Simulation summary

formula; system; theory; remark; segregation energy averaged over the antisite atoms (from a substitutional site in bulk CoSi₂, negative = favourable) [eV]
Co substituting for Si at the asymmetric 61.9° grain boundary (1 -5 5)/(-7 -1 1) (Σ17) in fluorite CoSi2; lowest arrangement found, 3.96 antisite atoms per nm²; r2SCAN meta-GGA; "not checked against measurements; may depend on the cell's size"; -1.35